First-principles data

Within LDA, a neutral Ag vacancy (next to 6 Ag, 3 In and 5 Mg) in Mg2Ag3In (space group Cmmm) (36-atom cell) is found to have a density of states within about 0.4 eV of the Fermi level of 0.251 states/eV per atom.
Within PBEsol, a Ca substitutional on Sr (CaSr) in Rh$_2$SrB$_2$N (space group I4/mmm) (1 in 5) is found to have a density of states within about 0.4 eV of the Fermi level of 0.294 states/eV per atom.
Within PBEsol, a Fe substitutional on vanadium ($\mathrm{Fe_{V}}$) in A15 PtV$_3$ (1 in 24) is found to have a density of states within about 0.4 eV of the Fermi level of 1.214 states/eV per atom, a spin polarisation near the Fermi level of -1.70 %, a net spin moment of the cell of 1.807 μB and a largest spin moment on one atom of 1.507 μB.
A neutral Al monovacancy (VAl) (site 4 of 5) in Al$_5$InN$_5$As (space group P3m1) (36-atom cell) was studied in PBEsol, where its density of states within about 0.4 eV of the Fermi level equals 0.075 states/eV per atom.
A Pb substitutional on Mg (PbMg) (site 3 of 3) in Hf$_3$Mg$_5$ (space group P4/mmm) (1 in 20) was studied in PBEsol, where its density of states within about 0.4 eV of the Fermi level equals 0.650 states/eV per atom.
Within HSE06, neutral C in an interstitial position ($\mathrm{C_{i}}$) in Zr$_4$ScSe$_8$ (space group R$\bar{3}$m) (26-atom cell) is found to have a density of states within about 0.4 eV of the Fermi level of 0.236 states/eV per atom.
SnVNb$_{14}$ (space group P4/mmm) was studied in r²SCAN+SOC, where its density of states within about 0.4 eV of the Fermi level equals 1.107 states/eV per atom.
A neutral Pt monovacancy (VPt) (next to 3 Se and 3 Te) in PtSeTe (space group P$\bar{3}$m1) (36-atom cell) was studied in TM, where its density of states within about 0.4 eV of the Fermi level equals 0.368 states/eV per atom.
Within HSE06, ZrNbSb (space group Pnma) is found to have a density of states within about 0.4 eV of the Fermi level of 0.379 states/eV per atom.
Within PBEsol, Li substituting for Pd in PdNi3GeSi3 (space group R3) (1 in 4) is found to have a density of states within about 0.4 eV of the Fermi level of 0.408 states/eV per atom.
Hf$_3$Si$_2$ (space group P4/mbm) was studied in HSE12s, where its density of states within about 0.4 eV of the Fermi level equals 0.529 states/eV per atom.
Within r²SCAN+SOC, Sc$_5$Ge$_2$Te$_2$ (space group Cmce) is found to have a density of states within about 0.4 eV of the Fermi level of 0.789 states/eV per atom.
Ga$_2$Hf$_4$S (space group P$\bar{1}$) was studied in PBEsol, where its density of states within about 0.4 eV of the Fermi level equals 0.585 states/eV per atom.
A neutral Pt monovacancy (VPt) in ZnPtBa (space group P6$_3$/mmc) (24-atom cell) was studied in PBEsol, where its density of states within about 0.4 eV of the Fermi level equals 0.463 states/eV per atom.
A vanadium substitutional on Ti (site 1 of 2) in Al$_3$Ti (space group I4/mmm) (12.5% V) was studied in optB88-vdW, where its density of states within about 0.4 eV of the Fermi level equals 0.402 states/eV per atom.
Within TPSS, MgZr2Rh (space group P4mm) is found to have a density of states within about 0.4 eV of the Fermi level of 0.598 states/eV per atom.